First-principles data

Ni2 Pd13 (P-1) / v2-sregTM / net magnetic moment μ: 0.44 μB per atom
Ir2CoZn, (110) film, about 8 Å thick / N12 / net magnetic moment μ: 0.40 μB per atom
Cl1 Ni1 O3 Sr2 (100) surface (P4/nmm), 3.8 Å thick / PBEsol / net magnetic moment μ: 0.16 μB per atom
K2NiF4-type Sr2VO4 (100) surface, 7.6 Å thick / r²SCAN / net magnetic moment μ: 0.14 μB per atom
As1 Au1 C2 Mn4 (11-20) surface (P-6m2), 5.9 Å thick / HSE06 / net magnetic moment μ: 1.73 μB per atom
Cu2MoCl6 (R-3), sheet, 1 layer / rev-vdW-DF2 / net magnetic moment μ: 0.22 μB per atom
Ge2 Ho1 Ni2 (I4/mmm) / MS-B86bl (remark: not the ground state) / net magnetic moment μ: 0.79 μB per atom
neptunium diarsenide (100) surface (P4/nmm), 5.9 Å thick / PBEsol+SOC / net magnetic moment μ: 0.81 μB per atom
Se4 Sn1 V1 (C2/m) / r²SCAN+D3(BJ) / net magnetic moment μ: 0.18 μB per atom
Ag1 Cr1 Te2 (10-10) surface (R-3m), 5.7 Å thick / WC / net magnetic moment μ: 0.83 μB per atom
europium orthovanadate, (001) film, approximately 11 Å thick, with S on the outermost O sites / r²SCAN / net magnetic moment μ: 1.08 μB per atom
F6 Na1 Os1 (C2) / r²SCAN / net magnetic moment μ: 0.38 μB per atom
Co1 Mg1 O3 (0001) surface (R-3), 18.0 Å thick / optPBE-vdW / net magnetic moment μ: 0.20 μB per atom
Fe1 Ga1 Ir1 (10-10) surface (P-62m), 16.4 Å thick / HSE06 / net magnetic moment μ: 1.24 μB per atom
Co3 W1, (100) film, thickness ≈ 8 Å, indexed as {0001} in the underlying hexagonal cell, Ir substituted for the outermost Co / r²SCAN / net magnetic moment μ: 0.43 μB per atom
NaLiCuF6 (P312) / HSE06 / net magnetic moment μ: 0.11 μB per atom
Ce1 Hg3 (P6_3/mmc) / PBEsol / net magnetic moment μ: 0.20 μB per atom
AlB2-type CrB2 (P6/mmm), (11-20) surface, 5.9 Å film / LDA / net magnetic moment μ: 0.11 μB per atom
ZrNb4Mn5 (P4/mmm), (110) surface, 6.5 Å film / r²SCAN / net magnetic moment μ: 0.81 μB per atom
Ba1 Fe1 O5 Sr2 (010) surface (Immm), 8.8 Å thick / PBEsol / net magnetic moment μ: 0.39 μB per atom
Mn4GaAl, (100) film, about 8 Å thick ({110} on the underlying tetragonal axes) / PBEsol (remark: doubtful) / net magnetic moment μ: 0.01 μB per atom
Mo1 Te8 Ti2 Zr1 (P2/m) / r²SCAN (remark: not the ground state) / net magnetic moment μ: 0.20 μB per atom
Cs1 S1 Se2 V1 (P-1) / PBEsol / net magnetic moment μ: 0.10 μB per atom
Hf1 Nb1 Ni2 Si4 (P4mm) / r²SCAN (remark: doubtful) / net magnetic moment μ: 0.16 μB per atom
Cr3Rh7 (C2/m) / PBEsol (remark: not the ground state) / net magnetic moment μ: 0.37 μB per atom
Fe2Co4CGe2 (I4/mmm), (101) surface, 4.1 Å film / r²SCAN / net magnetic moment μ: 1.13 μB per atom
Mn3Pt (Pm-3m), (111) surface, 4.1 Å film / mBEEF / net magnetic moment μ: 2.18 μB per atom
vanadium(III) oxyfluoride (100) surface (P4_12_12), 9.2 Å thick / r²SCAN / net magnetic moment μ: 0.67 μB per atom
Fe1 Nb2 (100) surface (I4/mmm), 6.2 Å thick / r²SCAN+rVV10 / net magnetic moment μ: 0.67 μB per atom
Ru1 Te6 V3 (R-3) / BEEF-vdW (remark: not the ground state) / net magnetic moment μ: 0.53 μB per atom
Gd2B3C2 (Cmmm), (100) surface, 8.5 Å film / PBEsol / net magnetic moment μ: 2.06 μB per atom
Al1 Cu2 Fe1 O4 (10-10) surface (P-3m1), 9.8 Å thick / HSE06 / net magnetic moment μ: 0.62 μB per atom